Calculated properties

Compound; Space group; Case; Functional; Density of states N(E) averaged over approximately EF ± 0.4 eV [states/eV per atom]
Ta₂WV₃C₆; C2/m; -; r²SCAN+SOC; 0.460
Hf4N5; I4/m; neutral Hf vacancy, 36-atom cell; HSE; 0.000